Computed values

Compound	Symmetry	Case	Functional	Result	lab value
Ta2WS6	C2/m	-	r2SCAN+D3(BJ)	crystal density 7.187 g/cc; mean nearest-neighbour (NN) spacing 2.410 angstrom; lattice parameter a 13.00 angstrom; b lattice parameter 3.352 angstrom; c 8.356 angstrom; lattice angle β of the conventional cell 110.5 degrees	-
Cu3Sn	P63/mmc	(11-20) surface, 8.2 Å film	DFT-PBEsol	DOS within ~0.2 eV of E$_{F}$ 0.417 states/eV per atom	-
β′-AlNi$_{2}$Ti	-	(110)-oriented surface, 8.2 Å thick layer	WC	calculated E$_{gap}$ 0.00 eV	bulk AlNi2Ti (Heusler, Fm-3m): band gap 0 eV (a metal, no gap)
Na4NiTeO6	P-1	neutral Ni vacancy, 48-atom cell	hybrid DFT (HSE06)	calculated energy gap between occupied and unoccupied states 1.567 eV; net spin magnetic moment per cell 6 μ_B; maximum atom-resolved spin moment 2.071 μ_B	-